Task: estimate the r2SCAN result for Hf5Zr5Ga6 [#38] (remark: the magnetic order is undecided).
Answer: site magnetic moment (max.) 0.15 μB, magnetisation μ0M 0.05 T and modulus of the electron spin polarization P(EF) 0.00 %

Task: estimate the r2SCAN result for TiFe14Ga [#65].
Answer: mass per unit volume 7.76 g/cm3, energy relative to the most stable decomposition products 11 meV/atom, E_coh 4.62 eV atom⁻¹ and DOS(EF) 0.55 per eV per atom

Task: estimate the r2SCAN result for BaPd3Au2 [#65] (slab: large) (remark: +1.30 eV and +1.42 eV on other faces).
Answer: r2SCAN adsorption energy of H relative to that of S 1.64 eV

Q: What does r2SCAN give for Ru2B [P-3m1]?
A: The heat of formation is 0.1 eV atom⁻¹.

Task: estimate the r2SCAN result for Va_Zn^{0} in La2Ag2Zn15 [#166].
Answer: M_tot(with vacancy) − M_tot(pristine) 0.00 μB

Q: What does r2SCAN give for Cu2MoO4 [#2]?
A: The heat of formation is -1.3 eV atom⁻¹.

Task: estimate the r²SCAN0 result for Ca24Mg7HgO32 [#69].
Answer: volume per atom 13 Å³/atom

Task: estimate the r²SCANh result for PbMg7Cd4Zn4S16 [#82] (no spin).
Answer: computed bandgap 2.0 eV

Q: What does r²SCAN+U give for Cu_i in BaLa8CoSi6O26 [#143]?
A: The lattice volume expansion due to a single copper interstitial is 20.0 Å3 and the ΔM_tot of the cell on adding one Cu atom is -1 μB.

Task: estimate the HSE06 result for CaMg2Sc2O6 [#63].
Answer: computed bandgap 5.4 eV

Task: estimate the the study of adsorption in HSE06+D4 (starting from r²SCAN's structures) result for the (102) surface of YCuSb2 [P4/nmm].
Answer: adsorption energy ΔE_H calculated with HSE06+D4 -0.33 eV

Task: estimate the r²SCAN+rVV10 result for Mg8Al [#139].
Answer: rigidity modulus 26 GPa and tensile modulus 64 GPa